Task: estimate the DFT (LDA) result for Ti2CO2 [I4/mmm] (at 6 GPa).
Answer: volume 11 Å³ per atom